compound  space group  method  magnetic moment [μB/atom]
Bi<sub>6</sub>SnPbLi<sub>2</sub>  R3m  r2SCAN+rVV10  0.00